With HSE06, we obtain for pyrite-type N2Si a computed width of the largest electronic gap close to EF of 6.900 eV and a computed gap between the highest occupied and lowest unoccupied levels of 6.900 eV.
With TPSSh, we obtain for a neutral Ba interstitial in Ba3In2O5Se (P4/mmm) (33-atom cell) a computed width of the largest electronic gap close to EF of 1.269 eV and a computed gap between the highest occupied and lowest unoccupied levels of 0.668 eV.
With LDA, we obtain for S substituting for O (6-fold site) in Mg6SnO8 (Fm-3m) (6.25% S) a computed width of the largest electronic gap close to EF of 3.270 eV and a computed gap between the highest occupied and lowest unoccupied levels of 3.270 eV.
Calculations on Fe_Ti in ordered inverse spinel Mg2O4Ti (substitution level 1/4) with r2SCAN yield a computed width of the largest electronic gap close to EF of 0.951 eV and a computed gap between the highest occupied and lowest unoccupied levels of 0.868 eV.
With r2SCAN, we obtain for S_I in BrIKRb (P4/mmm) (substitution level 1/8) a computed width of the largest electronic gap close to EF of 3.165 eV and a computed gap between the highest occupied and lowest unoccupied levels of 1.119 eV.
Calculations on neutral O_i in double perovskite Cl6Cs2NaSb (Fm-3m) (30-atom simulation cell) with HSE06 yield a computed width of the largest electronic gap close to EF of 3.679 eV and a computed gap between the highest occupied and lowest unoccupied levels of 3.679 eV.
In the lab, InS (Pnnm) shows a band gap of 1.9 eV (orthorhombic). With r2SCAN+rVV10, we obtain for InS (Pnnm) a computed width of the largest electronic gap close to EF of 1.419 eV and a computed gap between the highest occupied and lowest unoccupied levels of 1.419 eV.
Calculations on Zn_Cd in CdHgSeTe (P-4m2) (substitution level 1/8) with HISS yield a computed width of the largest electronic gap close to EF of 0.852 eV and a computed gap between the highest occupied and lowest unoccupied levels of 0.852 eV.
With HSEsol, we obtain for beta-Y2Si2O7 (C2/m) a computed width of the largest electronic gap close to EF of 6.566 eV and a computed gap between the highest occupied and lowest unoccupied levels of 6.566 eV.
With SCAN+rVV10, we obtain for neutral V_S in AuCsSSe2 (C2/c) (30-atom simulation cell) a computed width of the largest electronic gap close to EF of 1.461 eV and a computed gap between the highest occupied and lowest unoccupied levels of 1.461 eV.
Calculations on Al_In in Ag2F7InMg weberite (substitution level 1/4) with HSE06 yield a computed width of the largest electronic gap close to EF of 3.439 eV and a computed gap between the highest occupied and lowest unoccupied levels of 3.439 eV.
Calculations on Ag3Cl16I2K3Os3 (P1) (two solute atoms far from each other) with HSEsol yield a computed width of the largest electronic gap close to EF of 1.192 eV, a computed gap between the highest occupied and lowest unoccupied levels of 1.165 eV, a M_tot per cell of 6 μ_B and a largest on-site spin moment of 1.353 μ_B.